DFT results

## B2 ruthenium aluminide (space group Pm-3m), rhenium replacing aluminum
RPBE results
remark: not checked against measurements
isotropic elastic dipole (positive for lattice expansion): 2.5 eV

## CsCl-type nickel monoaluminide, hafnium replacing aluminum
DFT (r2SCAN) results
remark: not checked against measurements
isotropic elastic dipole (positive for lattice expansion): 10.2 eV